DFT results

compound  space group  case  theory  remark  result
ordered YAs0.75P0.25  Pm-3m, #221  -  TM  -  volume 23.7 Å³/atom
yttrium chromium silicide (YCr2Si2)  I4/mmm, #139  -  LDA (VWN)  -  calculated band gap 0.00 eV
SbGaO3  Pnma, #62  -  MS-PBEl  -  mean electron effective mass 1.12 m_e
potassium lead tantalum oxide (KPbTa2O6)  Fm-3m, #225  under uniaxial strain of +2% in the [110] direction, other dimensions fixed  OFR2  -  calculated band gap 0.00 eV
SrCd2Au2Al2 intermetallic  R-3m, #166  -  HSE  -  bulk modulus 63 GPa
Mg3LuSc2N3O3  C2/m, #12  -  r²SCAN  -  lattice constant a 9.859 Å; lattice constant b 4.481 Å; lattice constant c 6.269 Å; density 5.381 g/cm³; mean distance to the nearest neighbour 2.183 Å; β of the conventional cell 107.6 °
tetracyanoethylene  Pm-3m, #221  -  LDA  doubtful: it includes the strain energy of another functional's geometry  energy relative to the P21/c structure -607.7 meV/atom
ordered Ba0.5Ca0.5Pb2  Pnma, #62  -  r²SCAN  -  density of states within about 0.4 eV of the Fermi level 0.461 states/eV per atom
CoPt2Pd intermetallic  P4/mmm, #123  up-down-up-down spin configuration  OFR2  -  largest spin moment on one atom 1.796 μB
Be2SbN3  Cmc21, #36  -  PET-OMat-S (machine-learned potential)  without LO-TO splitting  highest zone-center phonon frequency 748 cm-1
tantalum titanium oxide (TaTi2O6)  P312, #149  -  MACE-MPA-0 (machine-learned potential)  -  energy relative to the P-31m order with 67% unlike pairs 50.60 meV/atom
MnFe5Pd2  Pmmm  -  GGA-PBEsol  -  net magnetic moment 2.21 μB/atom